{"compound": "Ag2Te", "space_group": "Cmce", "method": "DFT-PBEsol", "density of states within about 0.2 eV of the Fermi level [states/eV per atom]": 0.108, "shear modulus (Hill average) [GPa]": 11.37, "Young's modulus (Hill average) [GPa]": 32.32, "energy relative to the P21/c structure [meV/atom]": 61.57, "Poisson's ratio (Hill average)": 0.421, "longitudinal speed of sound in a polycrystal [km/s]": 3.157}
{"compound": "TiTaC", "space_group": "R3m", "method": "DFT-PBEsol", "density of states within about 0.2 eV of the Fermi level [states/eV per atom]": 0.669, "mean Fermi velocity [10⁵ m/s]": 3.613, "Drude plasma energy (mean over directions) [eV]": 4.583, "Drude plasma energy (in the basal plane) [eV]": 4.304, "Drude plasma energy (along c) [eV]": 5.096, "resistivity times mean free path, ρλ (mean over directions) [10⁻¹⁶ Ω m²]": 10.10}
{"compound": "hcp Y", "space_group": "P6_3/mmc", "system": "P = 4 GPa", "method": "DFT-PBE", "density of states within about 0.2 eV of the Fermi level [states/eV per atom]": 1.915, "mean Fermi velocity [10⁵ m/s]": 2.601, "Drude plasma energy (mean over directions) [eV]": 4.317, "Drude plasma energy (in the basal plane) [eV]": 3.643, "Drude plasma energy (along c) [eV]": 5.418, "resistivity times mean free path, ρλ (mean over directions) [10⁻¹⁶ Ω m²]": 9.238}
{"compound": "Zn3Au", "space_group": "P-6m2", "method": "LAK", "density of states within about 0.2 eV of the Fermi level [states/eV per atom]": 0.208}
{"compound": "ordered Ga0.5Al0.5", "space_group": "R-3m", "method": "PBE+D4", "density of states within about 0.2 eV of the Fermi level [states/eV per atom]": 0.398, "mean Fermi velocity [10⁵ m/s]": 14.27}
{"compound": "Mo3Nb2", "space_group": "C2/m", "system": "uniaxial ε_[100] = +2%, ε⊥ = 0", "method": "DFT (r2SCAN)", "density of states within about 0.2 eV of the Fermi level [states/eV per atom]": 0.539, "energy relative to the unstrained cell [meV/atom]": 6.228, "uniaxial stress, positive in tension [GPa]": 5.961}
{"compound": "Mn", "space_group": "Im-3m", "method": "DFT-PBE", "remark": "not the ground state", "density of states within about 0.2 eV of the Fermi level [states/eV per atom]": 2.057, "mean Fermi velocity [10⁵ m/s]": 2.616, "spin polarisation near the Fermi level [%]": 52.02, "shear modulus (Hill average) [GPa]": 57.60, "Young's modulus (Hill average) [GPa]": 160.5, "elastic constant C11 [GPa]": 265.6, "experiment": "Mn (I-43m): Young's modulus = 196.13 GPa (298 K); Mn (α, I-43m): shear modulus = 79.5 GPa"}
{"compound": "Zn3Ge2", "space_group": "P4/mbm", "method": "DFT-PBE", "remark": "doubtful", "density of states within about 0.2 eV of the Fermi level [states/eV per atom]": 0.364}
{"compound": "ordered NbSSe0.5Te0.5", "space_group": "P3m1", "method": "DFT-PBE", "density of states within about 0.2 eV of the Fermi level [states/eV per atom]": 0.908}
{"compound": "CrTiCSi", "space_group": "R3m", "method": "DFT (LDA)", "density of states within about 0.2 eV of the Fermi level [states/eV per atom]": 0.960, "mean Fermi velocity [10⁵ m/s]": 2.333}
{"compound": "ordered Zr0.5Ti0.5N", "space_group": "P-6m2", "system": "biaxial ε∥ = -0.75%, (0001) plane", "method": "DFT-PBE", "density of states within about 0.2 eV of the Fermi level [states/eV per atom]": 0.283}
{"compound": "CdSnP2", "space_group": "R3m", "system": "+0.75% uniaxial strain along [0001]", "method": "DFT-PBEsol", "density of states within about 0.2 eV of the Fermi level [states/eV per atom]": 0.143, "energy relative to the unstrained cell [meV/atom]": 0.367, "uniaxial stress, positive in tension [GPa]": 0.665}